First-principles data

Ti4N5 in I4/m; DFT-r2SCAN; r2SCAN pairing gap variation over the Fermi surface, with spin-orbit correction if any 116 %; intrinsic London penetration depth from r²SCAN, with any correction for spin-orbit coupling 79 nm; intrinsic coherence length ξ_0 (r²SCAN, SOC-corrected where applicable) 22 nm; λ_ep⟨(ħω)²⟩ in r²SCAN, including any correction for spin–orbit coupling 1194 meV²; ω_log (r2SCAN, with any SOC correction) 20.8 meV
La3Rh4P4 in Immm; DFT-r2SCAN; bandwidth of hyperbolic dispersion 0.00 eV; chroma C* 3; CIELAB L* 73; CIELAB red–green component 3; colour coordinate b* 1; smallest principal value of ħω_p 2.22 eV